DFT results

Pt12HfIn7 in P3m1, middle pair by optB88-vdW -> density of states within about 0.4 eV of the Fermi energy 0.252 states/eV per atom
ScNiSn in F-43m by SG4 -> density of states within about 0.4 eV of the Fermi energy 0.934 states/eV per atom
LaNiSb2 in P4/nmm by BEEF-vdW -> density of states within about 0.4 eV of the Fermi energy 0.642 states/eV per atom
Sn2Ge7C3 in Cm, neutral vacancy on the Ge sublattice (site 2 of 7), 48-atom cell by LDA -> density of states within about 0.4 eV of the Fermi energy 0.158 states/eV per atom
Ti3Co4Zn in R-3m, Hf substituting for Ti (14-fold site), 1 in 12 by PBEsol -> density of states within about 0.4 eV of the Fermi energy 0.746 states/eV per atom, spin polarization near the Fermi level 22.35 %, total spin magnetic moment of the cell 6.752 Bohr magnetons, maximum local spin moment 0.610 Bohr magnetons
Y2Pd3RhGe4 in C222 by r²SCAN+rVV10 -> density of states within about 0.4 eV of the Fermi energy 0.477 states/eV per atom
Mg2In3MnS8 in R-3m, Ca-on-Mg substitution, 1 in 4 by HSE12s -> density of states within about 0.4 eV of the Fermi energy 0.052 states/eV per atom, spin polarization near the Fermi level 95.72 %, total spin magnetic moment of the cell 8 Bohr magnetons, maximum local spin moment 4.643 Bohr magnetons
Rh2NiAl in Fm-3m, Au-on-Ni substitution, 1 in 8 by BEEF-vdW -> density of states within about 0.4 eV of the Fermi energy 0.921 states/eV per atom, spin polarization near the Fermi level -38.11 %, total spin magnetic moment of the cell 12.76 Bohr magnetons, maximum local spin moment 0.902 Bohr magnetons
YGa5Al in P4/mmm, Ca-on-Y substitution, 25% Ca by HSE06 -> density of states within about 0.4 eV of the Fermi energy 0.321 states/eV per atom
PtPdSi in Pnma, Ni-on-Pd substitution, 1 in 8 by HSE06 -> density of states within about 0.4 eV of the Fermi energy 0.143 states/eV per atom
Hf3NiO in Cmcm by HSE06 -> density of states within about 0.4 eV of the Fermi energy 0.462 states/eV per atom
HfZrCS in P-3m1 by MS-B86bl -> density of states within about 0.4 eV of the Fermi energy 0.212 states/eV per atom
Sc2RhIn8 in P4/mmm by r²SCAN+rVV10 -> density of states within about 0.4 eV of the Fermi energy 0.358 states/eV per atom
BaEu2NiO5 in Immm, Rb substituting for Ba, 1 in 4 by r2SCAN -> density of states within about 0.4 eV of the Fermi energy 0.511 states/eV per atom, spin polarization near the Fermi level 98.54 %, total spin magnetic moment of the cell 55 Bohr magnetons, maximum local spin moment 6.022 Bohr magnetons
Ca5Pd2Ge in Fmmm, neutral vacancy on the Pd sublattice (site 2 of 2), 32-atom cell by PBEsol -> density of states within about 0.4 eV of the Fermi energy 0.578 states/eV per atom
Sc4VFe3O12 in P-1 by GAM -> density of states within about 0.4 eV of the Fermi energy 0.532 states/eV per atom, spin polarization near the Fermi level -27.98 %, maximum local spin moment 3.931 Bohr magnetons
Zr5Ge2Sb in Fmmm by HSE12 -> density of states within about 0.4 eV of the Fermi energy 0.612 states/eV per atom
BaSr3Pd in Pm-3m, Ag substituting for Pd, 25% Ag by WC -> density of states within about 0.4 eV of the Fermi energy 0.901 states/eV per atom
paramelaconite (Cu4O3), As-on-O substitution (site 1 of 2), 1 in 12 by PBEsol (remark: doubtful: it relaxed to a cell whose proportions differ from the given one's by over 8%) -> density of states within about 0.4 eV of the Fermi energy 0.377 states/eV per atom, total spin magnetic moment of the cell 0.000 Bohr magnetons, maximum local spin moment 0.000 Bohr magnetons
TaRuCoAl in F-43m by LDA -> density of states within about 0.4 eV of the Fermi energy 0.784 states/eV per atom, spin polarization near the Fermi level 7.72 %, maximum local spin moment 0.255 Bohr magnetons
Sr2Cu3Se2O2 in I4/mmm by SG4 (remark: doubtful: a missing or small moment may come from starting with too little spin, or none) -> density of states within about 0.4 eV of the Fermi energy 0.280 states/eV per atom
PtSe2 in Pnma by PBEsol -> density of states within about 0.4 eV of the Fermi energy 0.366 states/eV per atom
Sc5ZrRu6 in C2/m by r2SCAN -> density of states within about 0.4 eV of the Fermi energy 0.744 states/eV per atom
MgZrGa6 in P4/mmm, neutral vacancy on the Zr sublattice, 32-atom cell by HSE06 -> density of states within about 0.4 eV of the Fermi energy 0.329 states/eV per atom
Sc4InSe6 in P21/m by r2SCAN -> density of states within about 0.4 eV of the Fermi energy 0.302 states/eV per atom
Ti3AgCu4 in Pmm2, Au-on-Ag substitution, 1 in 4 by HSE06 -> density of states within about 0.4 eV of the Fermi energy 0.542 states/eV per atom
rock-salt AlAs in Fm-3m by r2SCAN -> density of states within about 0.4 eV of the Fermi energy 0.354 states/eV per atom
MgIrP in P21/c by LDA -> density of states within about 0.4 eV of the Fermi energy 0.223 states/eV per atom
L12 HfIr3 by revTPSS -> density of states within about 0.4 eV of the Fermi energy 0.734 states/eV per atom
hexagonal Ti3Sn, Pb-on-Sn substitution, 1 in 6 by r2SCAN -> density of states within about 0.4 eV of the Fermi energy 1.114 states/eV per atom
Fe6Ga2B in P31m by optB88-vdW -> density of states within about 0.4 eV of the Fermi energy 0.715 states/eV per atom, spin polarization near the Fermi level -43.63 %, maximum local spin moment 2.371 Bohr magnetons
W2Mo5C7 in P-6m2, Si-on-C substitution (site 2 of 4), 4.76% Si by HSE06 -> density of states within about 0.4 eV of the Fermi energy 0.160 states/eV per atom